HfTi4Ni15 [No. 83]
functional: BEEF-vdW
volume: 12.2 A^3/atom

Ta2Ni5Pd [No. 123]
functional: DFT (r2SCAN)
volume: 12.6 A^3/atom

ZrNiAu2 [No. 59]
functional: DFT (r2SCAN)
volume: 16.4 A^3/atom

3R-MoSe2 [No. 160]
functional: r2SCAN+rVV10
volume: 20.7 A^3/atom

Ba3Si4Te [No. 140]
functional: DFT (r2SCAN)
volume: 33.2 A^3/atom

Li7BiTe2 [No. 139]
functional: r2SCANh
volume: 21.2 A^3/atom

Sn3GeS8 [No. 81]
functional: r2SCAN+rVV10
volume: 26.2 A^3/atom

Co5Ir2Pd8 [No. 2]
functional: DFT (r2SCAN)
volume: 13.7 A^3/atom

HgOS [No. 40]
functional: r2SCAN+rVV10
volume: 19.2 A^3/atom

NaTa6C6 [No. 139]
functional: DFT (r2SCAN)
volume: 12.4 A^3/atom

Cu3MoAsSe3 [No. 28]
functional: DFT (r2SCAN)
volume: 21.8 A^3/atom

LaScS3 [Pnma]
functional: DFT (r2SCAN)
volume: 22.9 A^3/atom

Cs2Sc18S21 [No. 189]
functional: DFT (r2SCAN)
volume: 20.4 A^3/atom

InAlBr4 [No. 52]
functional: DFT (r2SCAN)
volume: 34.8 A^3/atom

Ni2Cu5Sn4Ge2Sb2 [P-3m1]
functional: DFT (r2SCAN)
volume: 18.0 A^3/atom

Sr11HgZn24O36 [No. 10]
functional: hybrid DFT (HSE06)
volume: 12.4 A^3/atom